{"formula": "Y₈AlSi₂O₁₆(AsO₄)", "sg": "P1", "case": "(011̄) face", "xc": "r2SCAN", "surface energy [J/m²]": 1.20}
{"formula": "ZnCoP₂S₆", "sg": "P2₁", "case": "(010) face", "xc": "r2SCAN+rVV10", "surface energy [J/m²]": 0.15}
{"formula": "Ni₂PtAl₃", "sg": "Cmmm", "case": "(001) face, without spin polarization", "xc": "r2SCAN", "surface energy [J/m²]": 1.67}
{"formula": "AlZrTe₂", "sg": "P3̄m1", "case": "(011̄3) face", "xc": "r2SCAN", "remark": "perhaps lowered by a distortion", "surface energy [J/m²]": 0.09}
{"formula": "RbBO₂", "sg": "R3̄c", "case": "(101̄1) face", "xc": "r2SCAN", "surface energy [J/m²]": 0.29}
{"formula": "La₃AgSb₂Te₂", "sg": "Cc", "case": "(100) face", "xc": "r2SCAN+rVV10", "remark": "may be polar", "surface energy [J/m²]": 0.93}
{"formula": "Cs₃SbO", "sg": "P4̄m2", "case": "(001) face", "xc": "r2SCAN+rVV10", "remark": "may be polar", "surface energy [J/m²]": 0.29}
{"formula": "Be2Co4Al2O11", "sg": "C2/c", "case": "(11-1) surface, no spin", "xc": "PBEsol", "surface energy [J/m²]": 1.83}
{"formula": "Y-123 (Ba₂YCu₃O₇)", "case": "(112) face", "xc": "r2SCAN", "surface energy [J/m²]": 0.99}
{"formula": "Cs₂AuH₂", "sg": "P2₁/m", "case": "(212̄) face", "xc": "r2SCAN+rVV10", "remark": "perhaps lowered by a distortion", "surface energy [J/m²]": 0.22}
{"formula": "Al₂Si₂O₇", "sg": "P3̄1m", "case": "(112̄1) face", "xc": "r2SCAN", "surface energy [J/m²]": 1.48}
{"formula": "Sc2SnS4", "sg": "Pnma", "case": "(100) surface", "xc": "r2SCAN", "surface energy [J/m²]": 0.30}